{"compound": "TiMnIr2(211)", "space_group": "P4/mmm", "method": "r²SCAN", "γ_surf [J/m²]": 2.6}
{"compound": "Mg16NS15(111)", "space_group": "Fmm2", "method": "r²SCAN", "γ_surf [J/m²]": 0.6}
{"compound": "Rh16Pt7Cu", "space_group": "Cm", "system": "(100) surface", "method": "r²SCAN", "γ_surf [J/m²]": 2.5}
{"compound": "In7BSe20", "space_group": "Cm", "system": "(10-1) surface", "method": "r2SCAN+rVV10", "γ_surf [J/m²]": 0.1}
{"compound": "Ag2ZnSiTe4", "space_group": "I-42m", "system": "(001) surface", "method": "r2SCAN+rVV10", "remark": "may be polar", "γ_surf [J/m²]": 0.9}
{"compound": "LaGaBi2", "space_group": "P6/mmm", "system": "(30-31) surface", "method": "r2SCAN+rVV10", "γ_surf [J/m²]": 0.8}
{"compound": "CsPaO3(210)", "space_group": "Pm-3m", "method": "r²SCAN", "γ_surf [J/m²]": 0.9}
{"compound": "Mn3Al", "space_group": "Fm-3m", "system": "(110) surface", "method": "r²SCAN", "γ_surf [J/m²]": 1.6}